- (2×2)-O_fcc/Ir(111) at θ_O = 0.25, surface Ir atom (bonded to 9 Ir, and to P of the adsorbate; 1.1 Å below the adsorbate-free surface's top heavy atom) beside intact adsorbed PH3, surface coverage 0.98 nm⁻²: r2SCAN on r2SCAN+rVV10 geometries (remark: at best metastable, as a reacted form is lower) net Bader charge of the iridium atom in the ground state -0.15 e, atoms-in-molecules (AIM) charge on Ir with the core vacancy present and its charge counted -0.30 e